We ran PBEsol on the (11-20) SnCdTe2 surface [R-3m] (slab thickness = 8.7 Å) and found that its EA is 4.40 eV.

In the lab, AlN (wurtzite, P63mc) shows an electron affinity of 1.9 eV (298 K). When the (10-10) AlN surface (slab thickness = 10.8 Å) is calculated with PBEsol, the EA is 3.04 eV.

When the (100) AgInS2 surface [Pna2_1] (slab thickness = 10.5 Å) is calculated with HSE06@PBE, the EA is 4.63 eV.

When a 2D sheet of ordered Mg0.5Zn0.5Cl2 is calculated with r2SCAN+D3(BJ), the EA is 3.15 eV.